At the HSE level, NaCaLaBr6 (P3) (on the lattice of NaSrLaBr6) (remark: without LO-TO splitting) shows a top optical phonon of 140 cm-1.

According to MACE-MPA-0 (machine-learned potential), the barium lanthanum oxide BaLa2O2 (#139) (in the BaY2O2 lattice) (remark: without LO-TO splitting) has a top optical phonon of 390 cm-1.

At the GGA-PBEsol level, NaCl-type InTe ((111) in-plane biaxial strain of +1.2%) (remark: without LO-TO splitting) shows a top optical phonon of 87 cm-1.

According to PET-OMAD-S (machine-learned potential), PtAg3 intermetallic (#221) (remark: without LO-TO splitting) has a top optical phonon of 188 cm-1.

At the MACE-MPA-0 (machine-learned potential) level, CsHO (#36) ((001) in-plane biaxial strain of +1.5%) (remark: without LO-TO splitting) shows a top optical phonon of 3597 cm-1.

According to MACE-MPA-0 (machine-learned potential), C5HfMo2Si2 (#156) (remark: without LO-TO splitting) has a top optical phonon of 669 cm-1.

At the r²SCAN level, the rubidium sodium indium fluoride Rb2NaInF6 (#87) ((110) in-plane biaxial strain of +1.2%) (remark: doubtful; without LO-TO splitting) shows a top optical phonon of 507 cm-1.

According to r²SCAN, AgCu2I4 (P-42m) (+2.4% biaxial strain in the (001) plane, other dimensions held) (remark: without LO-TO splitting) has a top optical phonon of 142 cm-1.

According to GGA-PBEsol, Ce2N2S (#164) (in the Ce2N2Se lattice) (remark: without LO-TO splitting) has a top optical phonon of 449 cm-1.

According to MACE-MPA-0 (machine-learned potential), VMnAl intermetallic (#107) (remark: without LO-TO splitting) has a top optical phonon of 343 cm-1.

At the PET-OMat-S (machine-learned potential) level, Mg6AgGa2 intermetallic (#189) (remark: without LO-TO splitting) shows a top optical phonon of 255 cm-1.

According to r²SCAN, B2In2NSb3 (#156) (remark: without LO-TO splitting) has a top optical phonon of 605 cm-1.

At the r²SCAN level, the indium tin oxide In4SnO8 (#12) (under uniaxial strain of -1.6% in the [001] direction) (remark: without LO-TO splitting) shows a top optical phonon of 722 cm-1.

At the GAM level, CdHgSTe (#25) ((001) in-plane biaxial strain of +1.6%) (remark: without LO-TO splitting) shows a top optical phonon of 218 cm-1.

According to PET-OMat-S (machine-learned potential), the yttrium zinc carbide Y2ZnC (#194) (remark: without LO-TO splitting) has a top optical phonon of 375 cm-1.

At the HSE level, full-Heusler GeRu2Ti (remark: without LO-TO splitting) shows a top optical phonon of 266 cm-1.

At the r2SCAN+D3(BJ) level, O9Se4 (#148) (remark: without LO-TO splitting) shows a top optical phonon of 855 cm-1.

According to r²SCAN, the yttrium scandium indium nitride YSc2InN4 (#123) ((001) in-plane biaxial strain of +1%) (remark: without LO-TO splitting) has a top optical phonon of 542 cm-1.

At the HSE level, the calcium ruthenium antimonide CaRu2Sb2 (#139) (in the LaRu2Sb2 lattice) (remark: without LO-TO splitting) shows a top optical phonon of 258 cm-1.

According to HSE, Ge2Sn5C (Pmm2) (remark: without LO-TO splitting) has a top optical phonon of 556 cm-1.

According to GGA-PBEsol, the scandium selenide Sc3Se (#63) (remark: without LO-TO splitting) has a top optical phonon of 260 cm-1.

At the GGA-PBEsol level, Hf2MnRh intermetallic (#123) (under uniaxial strain of -0.8% in the [110] direction) (remark: without LO-TO splitting) shows a top optical phonon of 240 cm-1.

At the GGA-PBEsol level, the platinum germanide Pt2Ge (#139) (remark: without LO-TO splitting) shows a top optical phonon of 232 cm-1.

At the PET-OMAD-S (machine-learned potential) level, Cu4Lu4O4SSe3 (#99) (remark: doubtful: it relaxed to a cell whose proportions differ from the given one's by over 8%; without LO-TO splitting) shows a top optical phonon of 552 cm-1.

According to GGA-PBEsol, Sc2Au3Zn intermetallic (#164) (remark: without LO-TO splitting) has a top optical phonon of 236 cm-1.

According to HSE, Hf2PtAl3 intermetallic (#65) (in the Ti2PtAl3 lattice) (remark: without LO-TO splitting) has a top optical phonon of 373 cm-1.

According to GGA-PBEsol, Ti5Ni3 intermetallic (#123) (remark: without LO-TO splitting) has a top optical phonon of 303 cm-1.

According to PET-OMAD-S (machine-learned potential), Cd2SSeTe2Zn2 (#6) (remark: without LO-TO splitting) has a top optical phonon of 272 cm-1.

At the GGA-PBEsol level, n = 2 Ruddlesden–Popper O7Sr3Ti2 (shear strain of +0.75% between the [100] and [001] directions) (remark: without LO-TO splitting) shows a top optical phonon of 683 cm-1.

At the r²SCAN level, BeCu2GeTe4 (#121) (in the BeCu2SiTe4 lattice) (remark: without LO-TO splitting) shows a top optical phonon of 471 cm-1.

At the GGA-PBEsol level, ScZrNi2 (Fm-3m) (remark: without LO-TO splitting) shows a top optical phonon of 241 cm-1.

According to GGA-PBEsol, Nb5Pb3 intermetallic (#65) (remark: without LO-TO splitting) has a top optical phonon of 221 cm-1.